Crystal & System & Method & Remark & Result \\
\hline
a free-standing (110) film of 6 cation layers cut from rutile (P42/mnm) GeO2 & 2×1 cell, bare, doped with 2 Al for Ge and 1 O vacancy per 36 Å² cell, dopants in the middle layers & one-shot HSE06 on r2SCAN+rVV10 orbitals and geometries & not checked against measurements; the k-mesh can miss a band edge & IE (higher-E_vac face) 9.07 eV; ionisation energy on the lower-vacuum-level side 9.02 eV; electron affinity (E_vac − EC), higher-E_vac face 5.76 eV; electron affinity Eea of the termination with the lower vacuum energy 5.71 eV; calculated energy band gap (counting any surface states) 3.31 eV \\
slab model of the orthorhombic Pca21 Hf0.5Zr0.5O2 (010) surface (free-standing, 6 cation layers) & polar axis c, Hf and Zr in alternate planes, 2×1 cell, bare, doped with 1 La for Hf and 1 interstitial H per 53 Å² cell, dopants in the outermost cation layer & r2SCAN+rVV10 & not checked against measurements; the k-mesh can miss a band edge & IP (surface near the dopants) 6.32 eV; ionization energy at the surface far from the dopants 8.08 eV; EEA at the dopant-side face 2.30 eV; electron affinity (EA) at the face farther from the dopants 4.06 eV; calculated energy band gap (counting any surface states) 4.02 eV \\